First-principles data

With DFT-r2SCAN, we obtain for VCrPt6 (P4/mmm) a smallest platinum–platinum separation d_min of 2.73 Å, a V–Pt nearest-neighbor distance of 2.73 Å and a Cr–Pt nearest-neighbor distance of 2.75 Å.
Calculations on ScWReO8 (P3m1, #156) with r2SCAN+rVV10 yield a Re–O nearest-neighbor distance of 1.70 Å, a W–O nearest-neighbor distance of 1.73 Å and a Sc–O nearest-neighbor distance of 2.00 Å.
Calculations on ZnInGa5 (P4/mmm, #123) with DFT-r2SCAN yield a Zn–Ga nearest-neighbor distance of 2.64 Å and an In–Ga nearest-neighbor distance of 2.90 Å.
Calculations on C6H5N3O (P21/c) with r2SCAN+rVV10 yield a H–N nearest-neighbor distance of 1.04 Å, a C–H nearest-neighbor distance of 1.08 Å, a C–O nearest-neighbor distance of 1.25 Å and a C–N nearest-neighbor distance of 1.30 Å.
Calculations on BaRhZnIn (R3m, #160) with DFT-r2SCAN yield a Rh–Zn nearest-neighbor distance of 2.56 Å, a Rh–In nearest-neighbor distance of 2.79 Å and a Ba–Zn nearest-neighbor distance of 3.50 Å.
Calculations on TlYGa2I6 (R3) with r2SCAN+rVV10 yield an Y–I nearest-neighbor distance of 3.01 Å, a Ga–I nearest-neighbor distance of 3.16 Å and a Tl–I nearest-neighbor distance of 3.42 Å.
With DFT-r2SCAN, we obtain for NiRu2 (C2/c, #15) a Ni–Ru nearest-neighbor distance of 2.56 Å.
Calculations on Ba4AsSeI2 (P2/m, #10) with r2SCAN+rVV10 yield a Ba–As nearest-neighbor distance of 3.21 Å, a Ba–Se nearest-neighbor distance of 3.27 Å and a Ba–I nearest-neighbor distance of 3.57 Å.
With DFT-r2SCAN, we obtain for Sr3Pt3In (C2/m, #12) a smallest platinum–platinum separation d_min of 2.69 Å, a Pt–In nearest-neighbor distance of 2.72 Å and a Sr–Pt nearest-neighbor distance of 3.11 Å.
Calculations on MgCr4Se8 (F-43m, #216) with DFT-r2SCAN yield a Cr–Se nearest-neighbor distance of 2.50 Å and a Mg–Se nearest-neighbor distance of 2.50 Å.
With r2SCAN+U, we obtain for AgMnPuO6 (P-31c, #163) a Mn–O nearest-neighbor distance of 1.91 Å, a Pu–O nearest-neighbor distance of 2.02 Å and an Ag–O nearest-neighbor distance of 2.37 Å.
With r2SCAN+rVV10, we obtain for Rb2CoTe2 (Ibam, #72) a Co–Te nearest-neighbor distance of 2.63 Å and a Rb–Co nearest-neighbor distance of 3.64 Å.